At the DFT (PBEsol) level, MnFe2Ni3(110) surface (Pmmm) (d_slab = 4.0 Å) shows a DOS within ~0.2 eV of E_F of 0.847 states/eV per atom, a spin polarization P close to the Fermi level of -59.47 % and a largest on-site spin moment of 3.479 Bohr magnetons.

According to r²SCAN+D3(BJ), a Ti-for-Hf substitution in HfTa4C5 (R-3m) (substitution level 1/4) (remark: doubtful: it includes the strain energy of another functional's geometry) has a ΔE_sub of 0.2 eV.